Calculated properties

We ran r2SCAN+rVV10 on a slab model of the orthorhombic Pca21 HfO2 (111) surface (free-standing, 2 cation layers) (polar axis c, with 4 H2O taken up on each face per 45 Å² cell) (remark: not checked against measurements) and found that its change from the bulk in the spacing between cation layers 1 and 2 (counted from the polarization's positive face) is 1.4 %.